| crystal | space group | method | atomic volume [Å^3/atom] |
|---|---|---|---|
| hexagonal C2CrLa | P6_3/mmc, #194 | r2SCAN | 13.4 |